Calculated properties

With r²SCAN, we obtain for LaPdIn₄ (Cmcm, No. 63) a formation energy of -0.6 eV per atom.

Calculations on Cr₂VF₆ (P2₁/c, No. 14) with r²SCAN+U yield a largest atomic moment of 3.12 μB, a magnetisation of 0.51 T and a lead of parallel spins over the best other order of -3.8 meV per magnetic atom.